First-principles data

| crystal | case | functional | remark | result |
|---|---|---|---|---|
| gaseous SnCl3(NEt2) | name: trichloro(diethylamido)tin | G0W0@ωB97X-D3(BJ)//ωB97X-D3(BJ) | not checked against measurements | binding energy of occupied level 14 counted down from the HOMO, degenerate levels counted once 17.2 eV; binding energy of occupied level 15 counted down from the HOMO, degenerate levels counted once 19.9 eV; binding energy of occupied level 16 counted down from the HOMO, degenerate levels counted once 21.1 eV; binding energy of occupied level 17 counted down from the HOMO, degenerate levels counted once 23.4 eV; binding energy of occupied level 18 counted down from the HOMO, degenerate levels counted once 24.8 eV; binding energy of occupied level 19 counted down from the HOMO, degenerate levels counted once 24.9 eV |
| gaseous Ga(NEt2) | name: (diethylamido)gallium | G0W0@ωB97X-D3(BJ)//ωB97X-D3(BJ) | not checked against measurements | binding energy of occupied level 14 counted down from the HOMO, degenerate levels counted once 24.8 eV; binding energy of occupied level 15 counted down from the HOMO, degenerate levels counted once 25.0 eV; binding energy of occupied level 16 counted down from the HOMO, degenerate levels counted once 25.4 eV; binding energy of occupied level 17 counted down from the HOMO, degenerate levels counted once 27.3 eV |
| gaseous Mg(NH2)(NEt2) | name: amido(diethylamido)magnesium | G0W0@ωB97X-D3(BJ)//ωB97X-D3(BJ) | not checked against measurements | binding energy of occupied level 14 counted down from the HOMO, degenerate levels counted once 15.9 eV; binding energy of occupied level 15 counted down from the HOMO, degenerate levels counted once 18.9 eV; binding energy of occupied level 16 counted down from the HOMO, degenerate levels counted once 20.1 eV; binding energy of occupied level 17 counted down from the HOMO, degenerate levels counted once 22.7 eV; binding energy of occupied level 18 counted down from the HOMO, degenerate levels counted once 24.4 eV; binding energy of occupied level 19 counted down from the HOMO, degenerate levels counted once 24.9 eV |
| gaseous Sn(allyl)Cl3 | name: (allyl)trichlorotin | G0W0@ωB97X-D3(BJ)//ωB97X-D3(BJ) | not checked against measurements | binding energy of occupied level 14 counted down from the HOMO, degenerate levels counted once 25.6 eV; binding energy of occupied level 15 counted down from the HOMO, degenerate levels counted once 25.7 eV |
| gaseous SnCl3(NHtBu) | name: (tert-butylamido)trichlorotin | G0W0@ωB97X-D3(BJ)//ωB97X-D3(BJ) | not checked against measurements | binding energy of occupied level 14 counted down from the HOMO, degenerate levels counted once 19.0 eV; binding energy of occupied level 15 counted down from the HOMO, degenerate levels counted once 22.8 eV; binding energy of occupied level 16 counted down from the HOMO, degenerate levels counted once 24.6 eV; binding energy of occupied level 17 counted down from the HOMO, degenerate levels counted once 24.9 eV; binding energy of occupied level 18 counted down from the HOMO, degenerate levels counted once 25.6 eV; binding energy of occupied level 19 counted down from the HOMO, degenerate levels counted once 27.9 eV |
| gaseous SnCl3(NHMe) | name: trichloro(methylamido)tin | G0W0@ωB97X-D3(BJ)//ωB97X-D3(BJ) | not checked against measurements | binding energy of occupied level 14 counted down from the HOMO, degenerate levels counted once 27.7 eV |
| gaseous ZnEt2(py) | name: diethyl(pyridine)zinc | G0W0@ωB97X-D3(BJ)//ωB97X-D3(BJ) | not checked against measurements | binding energy of occupied level 14 counted down from the HOMO, degenerate levels counted once 14.4 eV; binding energy of occupied level 15 counted down from the HOMO, degenerate levels counted once 14.8 eV; binding energy of occupied level 16 counted down from the HOMO, degenerate levels counted once 15.1 eV; binding energy of occupied level 17 counted down from the HOMO, degenerate levels counted once 15.1 eV; binding energy of occupied level 18 counted down from the HOMO, degenerate levels counted once 15.4 eV; binding energy of occupied level 19 counted down from the HOMO, degenerate levels counted once 15.5 eV |